Relaxed structures from a DFT study of H on N's site at the threading mixed (a+c) dislocation in AlN (P63mc)

They can include metastable forms and reference structures, such as a clean host or a free molecule. Learned potentials proposed many of the starting structures, and made any amorphous part.

The defect in the dipole's cell (Al336HN335), relaxed in r2SCAN:
672
Lattice="18.421 -18.8895 1.8583 18.7425 18.8895 -2.6399 0 0 9.9566" pbc="T T T"
N 16.707 11.741 -1.473
N 22.893 11.655 -1.549
Al 27.501 7.243 -1.4
N 19.83 11.697 -1.429
N 15.291 14.511 -1.369
Al 25.943 9.859 -1.268
N 18.457 14.421 -1.251
N 21.549 14.376 -1.284
Al 24.449 7.208 -1.075
Al 13.502 9.937 -1.144
Al 26.101 4.58 -1.049
Al 15.118 7.2 -0.996
Al 22.88 9.872 -1
Al 24.459 12.523 -1.022
N 20.378 17.097 -0.978
N 17.292 17.163 -0.97
Al 18.268 7.212 -0.883
Al 21.379 7.2 -0.909
Al 16.658 9.918 -0.942
Al 19.79 9.894 -0.893
Al 15.137 12.655 -0.937
Al 27.92 2.018 -0.813
Al 16.845 4.513 -0.794
Al 19.973 4.517 -0.766
Al 23.06 4.517 -0.841
Al 18.297 12.6 -0.798
Al 21.404 12.569 -0.826
Al 31.385 1.223 -0.746
Al 24.859 1.847 -0.673
Al 34.477 0.972 -0.628
Al 18.69 1.819 -0.573
Al 21.778 1.818 -0.596
Al 16.947 15.339 -0.605
Al 20.06 15.282 -0.58
Al 29.567 -0.514 -0.548
Al 23.594 -0.882 -0.374
Al 26.659 -0.805 -0.387
N 31.764 4.599 -0.365
Al 18.894 18.007 -0.273
Al 25.462 -3.571 -0.098
Al 9.439 0.451 -0.067
Al 33.366 3.697 -0.139
N 30.382 -4.298 -0.014
N 7.092 4.41 -0.01
Al 28.648 -3.477 0.119
Al 6.546 0.776 0.057
Al 3.486 0.865 0.063
Al 27.193 -6.256 0.198
Al 13.183 -3.677 0.237
N 8.837 7.093 0.311
Al 5.423 3.534 0.391
N 10.377 4.264 0.487
N 29.068 4.576 0.48
N 27.457 7.235 0.476
N 10.411 9.908 0.469
Al 30.359 -6.136 0.557
N 8.714 -4.661 0.63
Al 8.618 3.429 0.606
N 25.904 9.879 0.615
Al 11.769 -6.361 0.709
Al 7.194 6.202 0.707
N 11.97 7.109 0.661
N 7.173 -7.274 0.791
N 26.073 4.552 0.835
N 24.43 7.206 0.813
N 13.525 9.937 0.772
N 32.648 -1.575 0.941
Al 30.616 3.639 0.944
Al 29.038 6.392 0.922
N 15.133 7.187 0.917
N 22.857 9.885 0.892
N 24.411 12.559 0.865
Al 10.26 -9.005 0.983
Al 10.269 -3.868 0.995
N 13.685 4.407 0.969
Al 10.365 6.118 1.05
N 18.278 7.204 1.02
N 21.377 7.198 0.987
Al 27.478 9.003 1.043
N 16.669 9.918 0.965
N 19.784 9.901 1.006
N 15.157 12.665 0.971
Al 32.229 -3.411 1.118
N 27.924 1.922 1.085
N 16.864 4.492 1.114
N 19.987 4.503 1.134
N 23.06 4.505 1.053
N 18.287 12.615 1.104
N 21.373 12.593 1.07
Al 8.743 -6.408 1.202
N 5.815 -4.576 1.164
N 31.268 1.615 1.165
N 24.873 1.821 1.228
Al 11.942 8.965 1.204
N 29.578 -0.593 1.319
N 34.444 1.049 1.281
N 12.505 1.609 1.334
N 15.614 1.761 1.319
N 18.711 1.8 1.329
N 21.798 1.8 1.304
Al 25.998 6.34 1.319
N 20.012 15.314 1.32
N 16.908 15.354 1.298
Al 27.616 3.703 1.402
Al 13.562 6.253 1.424
Al 24.416 8.983 1.374
Al 13.523 11.774 1.366
N 7.79 -1.967 1.5
N 20.536 -0.909 1.54
N 23.618 -0.904 1.527
N 26.68 -0.849 1.513
Al 12.166 3.437 1.546
Al 22.939 6.304 1.547
Al 15.081 9.016 1.464
Al 22.91 11.651 1.54
N 4.718 -1.838 1.604
N 11.323 -1.331 1.636
N 14.36 -0.994 1.639
N 17.45 -0.918 1.574
Al 34.266 -0.791 1.633
Al 24.625 3.63 1.646
Al 16.722 6.311 1.601
Al 19.849 6.309 1.637
Al 18.227 9.009 1.583
Al 21.338 8.987 1.555
Al 16.694 11.72 1.594
Al 19.828 11.684 1.649
N 18.855 18.044 1.624
N 22.314 -14.392 1.714
N 19.19 -14.344 1.728
Al 7.375 -3.747 1.726
N 22.355 -3.622 1.743
Al 15.33 3.581 1.722
N 33.345 3.83 1.745
Al 15.264 14.449 1.693
N 19.255 -3.614 1.761
N 25.487 -3.602 1.81
Al 31.321 -0.531 1.775
N 9.413 0.482 1.796
Al 18.461 3.613 1.78
Al 21.561 3.61 1.757
Al 18.437 14.387 1.821
Al 21.536 14.352 1.799
Al 18.828 -17.985 1.948
N 16.125 -14.276 1.876
N 20.925 -11.691 1.875
N 24.077 -11.742 1.937
N 22.55 -9.025 1.941
N 20.946 -6.32 1.882
N 24.071 -6.328 1.926
N 16.183 -3.631 1.868
N 6.554 0.816 1.946
Al 23.376 0.914 1.945
Al 26.456 0.978 1.886
Al 29.464 1.216 1.903
N 17.823 -11.649 1.966
N 19.43 -8.994 1.96
N 17.849 -6.307 1.965
Al 4.384 -3.647 1.978
N 28.667 -3.497 2.014
Al 14.133 0.835 2.015
N 3.502 0.893 1.961
Al 17.205 0.898 1.996
Al 20.29 0.905 1.981
N 16.342 -8.979 2.128
N 25.697 -9.036 2.066
N 27.221 -6.274 2.108
N 13.157 -3.755 2.103
Al 32.984 2.047 2.068
Al 17.286 17.112 2.115
Al 20.359 17.066 2.1
Al 20.719 -15.3 2.214
N 14.751 -11.618 2.234
N 14.783 -6.336 2.186
Al 19.029 -1.802 2.215
Al 22.113 -1.804 2.192
Al 25.204 -1.774 2.206
Al 28.292 -1.663 2.208
Al 11.174 0.522 2.181
Al 17.64 -15.263 2.29
Al 15.956 -1.822 2.287
Al 9.487 -1.49 2.337
Al 6.336 -1.02 2.28
Al 3.233 -0.928 2.334
N 5.446 3.569 2.298
Al 19.363 -12.585 2.449
Al 22.468 -12.621 2.428
N 13.265 -8.966 2.444
Al 20.824 -4.509 2.384
Al 23.944 -4.504 2.411
Al 12.905 -1.964 2.398
Al 20.982 -9.907 2.515
Al 19.41 -7.201 2.528
Al 22.512 -7.216 2.502
N 30.41 -6.148 2.479
Al 17.749 -4.504 2.458
N 8.632 3.433 2.496
Al 16.305 -12.541 2.635
Al 17.899 -9.881 2.616
Al 24.106 -9.936 2.563
Al 25.651 -7.205 2.611
N 11.717 -6.335 2.587
Al 27.12 -4.428 2.562
N 7.223 6.22 2.616
N 11.71 -11.592 2.658
Al 16.349 -7.199 2.693
Al 14.725 -4.546 2.656
Al 8.188 1.59 2.653
Al 5.103 1.74 2.658
Al 2.017 1.798 2.66
Al 27.249 -9.954 2.76
N 10.143 -3.656 2.767
N 30.453 3.869 2.763
Al 32.039 4.774 2.809
N 28.94 6.451 2.783
N 8.856 8.925 2.818
Al 14.836 -9.855 2.871
N 10.208 -8.99 2.861
Al 28.803 -7.13 2.873
N 27.418 9.008 2.928
Al 13.265 -12.521 2.986
Al 13.299 -7.2 3.01
N 32.163 -3.439 2.986
N 10.421 6.119 2.973
N 8.688 -6.358 3.08
Al 11.705 -4.546 3.102
Al 30.434 -4.318 3.082
Al 7.096 4.37 3.052
N 11.977 8.952 3.121
N 25.941 6.315 3.212
Al 11.792 -9.849 3.268
N 27.509 3.668 3.265
N 13.59 6.238 3.334
N 24.375 8.969 3.264
N 13.548 11.776 3.283
N 12.147 3.447 3.439
Al 28.971 4.745 3.448
N 22.897 6.28 3.443
Al 8.808 7.081 3.372
N 15.1 9.011 3.375
N 22.893 11.657 3.43
Al 10.264 -7.24 3.451
N 34.242 -0.765 3.514
N 24.553 3.591 3.542
N 16.719 6.297 3.506
N 19.825 6.292 3.538
N 18.227 9.005 3.487
N 21.318 8.981 3.451
Al 10.383 9.901 3.531
N 16.713 11.728 3.503
N 19.831 11.694 3.549
N 7.277 -3.664 3.592
N 31.335 -0.461 3.621
N 15.308 3.561 3.629
Al 10.424 4.293 3.573
Al 27.473 7.281 3.598
N 15.31 14.467 3.603
Al 8.832 -4.621 3.747
N 29.398 1.171 3.736
N 18.427 3.588 3.684
N 21.51 3.579 3.656
Al 11.952 7.119 3.721
Al 25.933 9.872 3.713
N 18.461 14.412 3.726
N 21.55 14.375 3.694
N 18.834 -17.95 3.849
N 23.319 0.874 3.845
N 26.391 0.939 3.785
Al 13.502 9.932 3.834
Al 7.221 -7.258 3.887
N 4.319 -3.603 3.87
N 14.106 0.801 3.91
N 17.169 0.866 3.895
N 20.244 0.872 3.881
N 33.044 2.059 3.935
Al 24.438 7.211 3.904
Al 32.638 -1.627 3.991
Al 13.662 4.45 4.03
Al 26.059 4.578 3.956
Al 15.117 7.198 3.983
Al 16.66 9.911 4.037
Al 22.876 9.874 3.979
Al 24.456 12.527 3.957
Al 15.145 12.634 4.042
N 17.301 17.139 4.015
N 20.382 17.093 4.002
N 20.737 -15.272 4.116
N 18.988 -1.834 4.114
N 22.075 -1.838 4.093
N 25.171 -1.814 4.106
N 28.257 -1.74 4.099
N 11.155 0.554 4.056
Al 23.039 4.52 4.143
Al 18.267 7.21 4.095
Al 21.374 7.201 4.07
Al 19.79 9.892 4.085
N 17.648 -15.225 4.184
N 15.916 -1.858 4.183
N 9.431 -1.385 4.241
N 6.28 -0.967 4.182
N 3.182 -0.884 4.234
Al 27.864 2.001 4.214
Al 16.843 4.513 4.184
Al 19.966 4.517 4.213
Al 18.299 12.594 4.18
Al 21.403 12.569 4.153
N 19.367 -12.562 4.345
N 22.482 -12.599 4.33
Al 5.829 -4.598 4.261
N 20.796 -4.53 4.285
N 23.928 -4.527 4.318
N 12.886 -2.016 4.276
Al 34.495 0.987 4.335
Al 24.833 1.844 4.313
N 20.98 -9.897 4.415
N 19.388 -7.206 4.424
N 22.504 -7.223 4.406
N 17.709 -4.526 4.351
Al 29.603 -0.549 4.428
Al 12.506 1.675 4.404
Al 15.597 1.793 4.393
Al 18.687 1.819 4.405
Al 21.769 1.817 4.383
Al 16.944 15.322 4.372
Al 20.058 15.28 4.398
N 16.297 -12.501 4.521
N 17.883 -9.866 4.508
N 24.117 -9.931 4.471
N 25.661 -7.219 4.524
N 14.665 -4.575 4.539
N 27.117 -4.468 4.478
Al 31.347 1.385 4.497
N 8.139 1.652 4.544
Al 17.349 -17.036 4.577
N 16.313 -7.197 4.58
Al 7.738 -2.043 4.599
Al 20.516 -0.891 4.616
Al 23.597 -0.885 4.604
Al 26.673 -0.818 4.59
N 1.984 1.84 4.558
N 5.067 1.786 4.557
N 32.065 4.872 4.62
Al 4.69 -1.871 4.681
Al 11.295 -1.209 4.731
Al 14.347 -0.949 4.714
Al 17.434 -0.892 4.651
Al 18.893 18.005 4.7
Al 19.234 -14.374 4.809
Al 22.337 -14.421 4.787
N 13.253 -12.398 4.849
N 14.813 -9.818 4.751
N 28.835 -7.151 4.791
Al 19.244 -3.594 4.839
Al 22.336 -3.604 4.817
N 13.244 -7.213 4.892
Al 25.465 -3.576 4.881
Al 9.44 0.45 4.911
Al 30.633 3.716 4.921
Al 33.418 3.717 4.886
Al 16.203 -14.302 4.972
Al 24.073 -11.754 5.005
Al 20.944 -11.702 4.953
Al 19.447 -8.988 5.042
Al 22.547 -9.022 5.015
Al 17.861 -6.286 5.047
Al 20.941 -6.306 4.96
Al 24.055 -6.313 4.999
N 11.621 -4.619 4.97
N 30.389 -4.311 4.972
Al 16.184 -3.601 4.952
Al 6.548 0.775 5.035
Al 3.492 0.863 5.041
N 7.095 4.41 4.968
Al 17.871 -11.654 5.057
N 11.744 -9.84 5.147
Al 25.677 -9.036 5.134
Al 28.65 -3.485 5.106
Al 16.384 -8.956 5.215
Al 27.193 -6.261 5.177
Al 13.184 -3.674 5.213
Al 14.835 -11.578 5.318
N 10.204 -7.26 5.329
Al 14.809 -6.307 5.278
N 29.074 4.666 5.332
N 8.839 7.093 5.29
Al 5.428 3.534 5.37
N 10.411 9.907 5.447
Al 13.32 -8.958 5.54
Al 30.36 -6.148 5.537
N 10.378 4.264 5.465
N 27.468 7.258 5.476
N 8.714 -4.657 5.608
Al 8.62 3.429 5.585
N 11.97 7.109 5.639
N 25.903 9.886 5.598
Al 11.769 -6.357 5.686
Al 7.196 6.202 5.686
Al 11.796 -11.58 5.771
N 7.168 -7.265 5.769
N 26.103 4.551 5.835
N 24.433 7.207 5.79
N 13.526 9.935 5.751
N 24.41 12.562 5.844
N 32.65 -1.665 5.873
N 13.685 4.407 5.948
Al 29.065 6.403 5.878
N 15.134 7.186 5.896
N 16.67 9.916 5.945
N 22.857 9.886 5.871
Al 10.254 -8.998 5.954
Al 10.269 -3.865 5.971
N 23.067 4.506 6.035
Al 10.366 6.118 6.029
N 18.279 7.204 5.999
N 21.379 7.197 5.966
Al 27.482 9.02 6.027
N 19.785 9.901 5.985
N 21.372 12.594 6.049
N 15.159 12.656 5.953
N 5.814 -4.572 6.142
Al 32.234 -3.464 6.057
N 27.945 1.949 6.1
N 16.865 4.492 6.092
N 19.989 4.503 6.114
N 18.286 12.615 6.083
Al 8.741 -6.403 6.179
N 34.548 1.012 6.236
N 24.873 1.821 6.209
Al 11.942 8.965 6.183
N 29.573 -0.625 6.305
N 12.505 1.609 6.312
N 15.614 1.762 6.297
N 18.711 1.801 6.307
N 21.799 1.801 6.283
Al 26.007 6.345 6.294
Al 13.521 11.773 6.346
N 16.903 15.348 6.278
N 20.009 15.315 6.299
N 31.559 1.109 6.409
Al 27.718 3.76 6.365
Al 13.562 6.253 6.402
Al 15.082 9.016 6.443
Al 24.416 8.984 6.352
N 17.337 -16.997 6.467
N 7.79 -1.966 6.478
N 20.536 -0.907 6.518
N 23.615 -0.903 6.504
N 26.673 -0.845 6.484
Al 12.166 3.437 6.525
Al 22.944 6.305 6.528
Al 21.338 8.987 6.534
Al 22.91 11.652 6.518
N 4.719 -1.837 6.582
N 11.324 -1.329 6.614
N 14.361 -0.992 6.617
N 17.45 -0.916 6.552
Al 34.247 -0.814 6.573
Al 24.645 3.63 6.62
Al 16.723 6.311 6.58
Al 19.851 6.309 6.616
Al 18.228 9.008 6.563
Al 16.695 11.718 6.575
Al 19.828 11.684 6.628
N 18.845 18.047 6.599
N 22.322 -14.392 6.692
N 19.21 -14.342 6.705
Al 7.375 -3.745 6.705
N 19.257 -3.611 6.739
N 22.356 -3.621 6.722
Al 15.33 3.581 6.701
Al 21.566 3.61 6.736
Al 15.259 14.443 6.667
N 16.185 -3.627 6.846
N 25.487 -3.6 6.79
Al 31.33 -0.663 6.797
N 9.414 0.483 6.774
Al 26.481 0.99 6.847
Al 29.629 1.275 6.752
Al 18.463 3.613 6.759
N 33.337 3.741 6.77
Al 18.435 14.388 6.799
Al 21.534 14.354 6.777
Al 18.839 -17.984 6.922
N 16.178 -14.27 6.858
N 20.932 -11.689 6.853
N 24.08 -11.742 6.915
N 17.841 -11.639 6.947
N 19.437 -8.989 6.939
N 22.553 -9.024 6.92
N 17.856 -6.297 6.942
N 20.948 -6.318 6.861
N 24.072 -6.327 6.904
N 6.557 0.816 6.925
N 3.512 0.893 6.94
Al 23.381 0.915 6.922
N 25.698 -9.036 7.045
Al 4.383 -3.645 6.957
N 28.667 -3.5 7.005
Al 14.133 0.836 6.993
Al 17.206 0.899 6.974
Al 20.291 0.906 6.959
Al 33.079 1.925 7.015
N 16.362 -8.952 7.105
N 27.221 -6.276 7.087
N 13.159 -3.751 7.081
Al 17.273 17.115 7.078
Al 20.352 17.069 7.075
Al 20.73 -15.302 7.193
N 14.801 -11.539 7.203
N 14.788 -6.326 7.163
Al 19.029 -1.8 7.193
Al 22.112 -1.803 7.169
Al 25.202 -1.768 7.18
Al 28.282 -1.659 7.171
Al 11.174 0.523 7.16
Al 17.668 -15.265 7.271
Al 15.957 -1.819 7.265
Al 9.487 -1.49 7.316
Al 6.337 -1.019 7.258
Al 3.233 -0.927 7.312
N 5.448 3.57 7.277
Al 19.372 -12.584 7.428
Al 22.472 -12.621 7.406
N 13.277 -8.943 7.424
Al 17.752 -4.498 7.436
Al 20.825 -4.508 7.363
Al 23.944 -4.503 7.389
Al 12.906 -1.962 7.376
Al 20.985 -9.905 7.493
Al 24.107 -9.936 7.542
Al 19.413 -7.198 7.506
Al 22.513 -7.215 7.48
N 30.41 -6.152 7.458
Al 27.118 -4.43 7.54
N 8.633 3.434 7.475
H 30.343 3.956 7.535
Al 16.313 -12.529 7.6
N 11.741 -11.551 7.647
Al 17.905 -9.874 7.594
Al 25.651 -7.205 7.59
N 11.717 -6.327 7.565
Al 14.727 -4.539 7.634
Al 8.19 1.59 7.632
Al 5.107 1.74 7.637
Al 2.027 1.796 7.639
N 7.223 6.221 7.595
Al 27.249 -9.954 7.738
Al 16.357 -7.184 7.672
N 10.142 -3.65 7.744
Al 31.913 4.612 7.693
N 10.205 -8.974 7.835
N 28.986 6.345 7.775
N 8.856 8.927 7.797
Al 14.859 -9.813 7.852
Al 28.803 -7.131 7.852
N 32.167 -3.462 7.945
N 27.436 8.985 7.91
Al 13.33 -12.396 8.01
Al 13.303 -7.184 7.988
Al 7.096 4.371 8.031
N 10.421 6.12 7.951
N 8.686 -6.352 8.059
Al 11.705 -4.539 8.079
Al 30.431 -4.315 8.053
N 11.977 8.955 8.1
Al 11.794 -9.816 8.24
N 25.95 6.313 8.179
N 24.38 8.966 8.241
N 27.619 3.704 8.253
N 13.59 6.239 8.313
Al 8.808 7.082 8.35
N 13.547 11.785 8.263
Al 10.263 -7.229 8.428
N 12.148 3.448 8.417
N 22.905 6.28 8.422
N 15.099 9.015 8.353
N 21.32 8.981 8.43
N 34.207 -0.776 8.474
N 24.588 3.592 8.512
N 16.72 6.298 8.485
N 19.828 6.293 8.516
N 18.226 9.009 8.466
Al 10.383 9.904 8.509
N 7.276 -3.661 8.571
N 15.31 3.561 8.607
N 21.523 3.58 8.635
Al 10.424 4.293 8.551
Al 29.116 4.681 8.596
Al 8.832 -4.616 8.726
N 31.263 -0.617 8.679
N 26.438 0.955 8.749
N 29.557 1.349 8.672
N 18.431 3.588 8.663
Al 11.952 7.12 8.7
N 18.864 -17.954 8.825
N 4.317 -3.601 8.848
N 23.336 0.879 8.824
Al 7.22 -7.252 8.867
N 14.107 0.801 8.888
N 17.171 0.866 8.874
N 20.25 0.873 8.86
N 33.022 2.024 8.899
Al 32.646 -1.68 8.993
N 11.155 0.554 9.035
Al 13.662 4.45 9.009
N 20.739 -15.273 9.097
N 18.987 -1.835 9.092
N 22.073 -1.836 9.071
N 25.167 -1.804 9.083
N 28.237 -1.693 9.065
N 17.65 -15.235 9.172
Al 5.827 -4.596 9.24
N 15.915 -1.859 9.162
N 9.429 -1.383 9.219
N 6.278 -0.965 9.161
N 3.177 -0.882 9.212
N 19.364 -12.566 9.326
N 22.482 -12.598 9.309
N 17.707 -4.531 9.33
N 20.794 -4.531 9.263
N 23.927 -4.524 9.296
N 12.885 -2.018 9.255
N 20.977 -9.898 9.393
N 24.117 -9.93 9.449
N 19.385 -7.209 9.403
N 22.503 -7.223 9.385
Al 12.506 1.675 9.382
Al 15.597 1.792 9.372
N 16.282 -12.523 9.493
N 17.876 -9.875 9.487
N 25.661 -7.216 9.503
N 14.663 -4.579 9.518
N 27.115 -4.458 9.455
N 8.138 1.653 9.523
N 1.974 1.839 9.539
N 5.062 1.786 9.536
Al 17.38 -17.052 9.554
N 16.306 -7.21 9.562
Al 7.736 -2.04 9.577
Al 17.433 -0.893 9.63
Al 20.514 -0.891 9.595
N 14.799 -9.856 9.742
Al 4.686 -1.869 9.659
Al 11.293 -1.21 9.71
Al 14.346 -0.951 9.693
Al 19.23 -14.377 9.788
Al 22.337 -14.421 9.766
N 28.834 -7.147 9.77
Al 19.241 -3.596 9.818
Al 22.335 -3.604 9.795
Al 16.181 -14.323 9.949
N 13.23 -12.495 9.89
Al 20.94 -11.704 9.931
N 13.243 -7.221 9.873
Al 20.938 -6.308 9.938
N 11.62 -4.622 9.949
Al 16.182 -3.604 9.932
Al 24.072 -11.753 9.984
Al 17.857 -11.666 10.029
Al 19.441 -8.993 10.02
Al 22.545 -9.022 9.994
Al 17.856 -6.293 10.027
Al 24.054 -6.312 9.977
N 11.742 -9.857 10.122
Al 25.677 -9.034 10.112
Al 16.373 -8.974 10.198
Al 14.821 -11.629 10.314
N 10.206 -7.267 10.308
Al 14.806 -6.312 10.26
Al 13.315 -8.97 10.519
Al 11.789 -11.593 10.749
N 17.314 -17.006 11.456
